crystal	system	theory	remark	Eb = [n E_adatom/slab − E_cluster/slab − (n − 1) E_slab]/n [eV]	adatom detachment energy (one atom, final state an isolated adatom) [eV]	E/atom above the bulk metal [eV]	cluster binding energy per atom with respect to atoms in vacuum (> 0 if bound) [eV]
a 2-atom Cu cluster on hydroxylated monoclinic HfO2(-111), with 2.3 terminal OH and 2.3 bridging OH per nm²	lowest form found, unreacted with the surface	rev-vdW-DF2	the same calculation in r2SCAN+rVV10 missed its lab check	1.09	2.17	1.44	2.15